Computed values

Within HSE06, S on N's site next to a vacancy of N in wurtzite GaN in P63mc (in its lowest form at each charge) (remark: the pair may not be bound; not checked against measurements) is found to have a relaxation volume (charge +2, Fermi level at the valence band top) of 12.7 Å³, a relaxation volume (charge +2, Fermi level at the conduction band bottom) of 24.9 Å³, a slope of the formation energy with tensile biaxial strain in the (001) plane (charge +2, Fermi level at the valence band top) of -257 meV/%, a slope of the formation energy with tensile strain under uniaxial stress along [100] (charge +2, Fermi level at the valence band top, minimum over orientations) of -111 meV/% and a slope of the formation energy with tensile strain under uniaxial stress along [100] (charge +2, Fermi level at the valence band top, maximum over orientations) of -67 meV/%.
gallium-doped zinc blende Zn$_{0.67}$Mg$_{0.33}$O, 8.33% of cation sites, with vacancy compensation on 4.17% of cation sites (stress-free, one quasi-random Zn26Mg16Ga4O48 cell) was studied in r²SCAN+rVV10 (remark: not checked against measurements), where its lattice constant a equals 4.538 Å.